First-principles data

Ti4InC2Se in P-6m2; r²SCAN+SOC; enthalpy of formation: -1.04 eV per atom
B5N4P in I-4; PET-OMAD-S (machine-learned potential); enthalpy of formation: -0.84 eV per atom
C4Nb5Mo3 in Cm; BEEF-vdW; enthalpy of formation: -0.39 eV per atom
Sn2PtS6 in P-31m; PBEsol (remark: doubtful: it includes the strain energy of another functional's geometry); enthalpy of formation: -0.47 eV per atom
PbSi5C6 in P31m; mBEEF; enthalpy of formation: 0.01 eV per atom
Hf2PdN in R3m; HSE06; enthalpy of formation: -1.16 eV per atom
Cd3HgS3Se in Pm; SevenNet-l3i5 (machine-learned potential); enthalpy of formation: -0.52 eV per atom
V10CrMo in C2/m; MACE-MPA-0 (machine-learned potential); enthalpy of formation: -0.03 eV per atom